Calculated properties

1. F penetration TS at RhAl(110) (Al/Rh-terminated), the most weakly bound atom of an adsorbed layer of 10.6 F atoms/nm² (8 per cell), with the others left on the surface, between its most stable site on the surface and that 2.15 to 4.3 Å deep: rev-vdW-DF2 (remark: the layer reconstructs the surface, and other reconstructions may be lower) wavenumber ν̃ of the lower of two localised F modes across the path in a static lattice 353 cm-1, larger of the two fluorine normal-mode frequencies transverse to the reaction path with the host immobilized 487 cm-1
2. one fluorine atom introduced into the amorphous W$_2$C structure, in one cell, at the most stable site, with nearby atoms W 2.21, W 2.25, W 2.39, C 2.50, W 2.62, W 2.79 Å away: r²SCAN (remark: a most stable site has a host atom moved to another place, and a lower one may have been missed; a learned potential made the glass) vibrational frequency ν$_{min}$ of F (lowest of 3 modes, fixed host) 177 cm-1, middle of the three F normal-mode frequencies in a rigid host 296 cm-1, highest of the three normal-mode frequencies of fluorine in a rigid host 341 cm-1
3. transition state for diffusion of F into the Mo/Si-terminated tetragonal MoSi2(110) surface, the most weakly bound atom of an adsorbed layer of 9.3 F atoms/nm² (5 per cell), with the others left on the surface, between its most stable site on the surface and that 2.15 to 4.3 Å deep: rev-vdW-DF2 (remark: rough, as the saddle is mainly a motion of other atoms; the saddle leads to a state with another adatom moved) wavenumber ν̃ of the lower of two localised F modes across the path in a static lattice 361 cm-1, larger of the two fluorine normal-mode frequencies transverse to the reaction path with the host immobilized 437 cm-1
4. atomic F on the stepped Rh(211) surface, 1.4 F/nm², most stable site: rev-vdW-DF2 vibrational wavenumber of F in the frozen host (lowest of its three modes) 61 cm-1, second lowest of the three F normal-mode frequencies in a rigid host 200 cm-1, highest of the three F normal-mode frequencies in a rigid host 378 cm-1